compound & case & method & remark & result \\
\hline
β-(Al$_x$Ga$_{1-x}$)$_2$O$_3$ (x = 0.75)/β-(Al$_x$Ga$_{1-x}$)$_2$O$_3$ (x = 0.375) heterojunction, strained to β-Al$_{0.25}$Ga$_{1.75}$O$_3$ (010) & - & a dielectric-dependent hybrid+SOC & - & band offset CBM(second layer) − CBM(first layer) -0.708 eV; calculated bandgap of the first layer 6.705 eV; calculated bandgap of the second layer 5.848 eV \\
NbPtSi/Si(100) Schottky contact & - & r²SCAN with HSE06 band edges & this method failed its lab check & electron barrier height 0.78 eV; hole barrier height 0.34 eV \\
Be in place of Ge or Si at the interface of Ge on Si(110) & 0.8×10¹⁴ per cm² & DFT (r2SCAN) & - & solute segregation energy ΔE$_{seg}$ referenced to a bulk-like site in Si -1.21 eV; solute segregation energy ΔE$_{seg}$ referenced to a bulk-like site in Ge 0.16 eV \\
PtI$_2$ in bilayer form & - & r²SCAN+rVV10 & - & separation energy per unit area 0.365 J/m²; shear stiffness 26.4 GPa/nm; interlayer gap measured between outermost atom centers 0.489 Å \\
ZrN/β-Ga$_2$O$_3$(100) Schottky contact & - & r²SCAN with HSE06 band edges & this method failed its lab check & electron barrier height 0.14 eV; hole barrier height 4.04 eV \\
P-3m1 TiSe$_2$(0001) grown on R-3c NdAlO$_3$(0001) & - & r²SCAN+rVV10 & this method failed a lab check: work of separation & work of separation per unit area 0.35 J/m² \\
film of Pm-3m MgPd(100) on P-3m1 SrMg$_2$Bi$_2$(10-11) & - & r²SCAN+rVV10 with HSE06 band edges & this method failed a lab check: a barrier's change between two metals on one substrate & electron barrier height 0.51 eV \\
R-3m PtCoO2(0001) on R-3m CaUO4(01-12) & - & r²SCAN+rVV10 & - & minimum distance across the interface d$_{min}$ 1.99 Å; interface dipole Δ 0.76 eV \\
R-3m KErS$_2$(0001) grown on Fm-3m HfO$_2$(111) & - & r²SCAN+rVV10 & - & work of separation per unit area 0.20 J/m²; minimum distance across the interface d$_{min}$ 2.81 Å; interface dipole Δ -0.48 eV \\
Cu(001) on YPO$_4$(100) (zircon type) & - & r²SCAN+rVV10 & this method failed a lab check: a work of adhesion's change between two substrates & interface separation energy 0.80 J/m²; work of adhesion (capped at twice the metal surface energy) 0.80 J/m²; contact angle θ 127 degrees \\
ScAs/GaN(000-1) Schottky contact & - & DFT (r2SCAN) & - & interface energy E$_{int}$ 1.31 J/m² \\
Cmcm ZrSi2(010) on Fm-3m SrTe(100) & - & r²SCAN+rVV10 & - & minimum distance across the interface d$_{min}$ 3.00 Å; interface dipole Δ 1.39 eV \\